First-principles data

* Sm2O3 (R-3c): r2SCAN density 7.29 g/cm³, energy above competing phases 49 meV/atom [measured: Sm2O3 (phase not stated): density 7.43 g/cm³ (288 K, pycnometry)]